* hexagonal Nb6CuAsP (P-6, no. 174): AM05 energy of formation -0.42 eV/atom
* tetragonal ScAsS (P4/nmm, no. 129): PET-OMat-S (machine-learned potential) elastic constant C44 37.29 GPa, Poisson's ratio (Hill average) 0.255, longitudinal speed of sound in a polycrystal 5.894 km/s, transverse speed of sound in a polycrystal 3.379 km/s, elastic Debye temperature 423.7 K
* monoclinic Ge3AsP2 (C2/m, no. 12), two-dimensional crystal, 2 layers: r²SCAN+D3(BJ) cleavage energy 0.36 J/m2
* Ni2Ag2In5Bi (P3m1), (11-20) surface, 4.5 Å film: r²SCAN+rVV10 (remark: doubtful: it includes the strain energy of another functional's geometry) surface energy 0.73 J/m2
* Cu4Al (P213), Pb substituting for Al, 25% Pb: DFT-r2SCAN density of states within about 0.4 eV of the Fermi level 0.223 states/eV per atom
* Ti3Mo2 (R-3m): DFT-PBEsol energy of formation -0.12 eV/atom
* ScCuZnAl (F-43m), Y substituting for Sc, 1 in 8: DFT-HSE06 density of states within about 0.4 eV of the Fermi level 0.245 states/eV per atom
* YInO3 (P63cm), Pb substituting for In, 1 in 6: DFT (LDA) (remark: doubtful: it includes the strain energy of another functional's geometry) substitution energy 2.45 eV
* trigonal HfZr3Se6Te2 (P3m1, no. 156): TASK density of states within about 0.4 eV of the Fermi level 0.124 states/eV per atom
* rhombohedral SrLaAsS (11-20) surface (R3m, no. 160), 8.6 Å film: DFT-r2SCAN surface energy 0.96 J/m2
* monoclinic Y2TeSe2 (C2/m, no. 12): DFT (LDA) volume 28.7 Å³/atom
* Mg2Hg2Te3Se (Pm): DFT-PBEsol hole mass (harmonic mean over directions) 0.395 m_e, shear modulus (Hill average) 13.32 GPa, Young's modulus (Hill average) 36.02 GPa, highest zone-centre vibration of the computed cell 275.9 cm⁻¹, energy of mixing from MgHgTe2 and MgHgSe2 in the Pmn21 structure -12.69 meV/atom, Poisson's ratio (Hill average) 0.352